Compound	Theory	E_rel (start = 0) [eV]
Si: silicon with 3 N and 1 Si added, in charge state +1, structure 75ab04	DFT-r2SCAN	-1.29
HfO2: monoclinic HfO2 with 1 O and 2 Ta added, and 2 Hf removed, in charge state +1, structure d567ca	DFT-r2SCAN	-0.07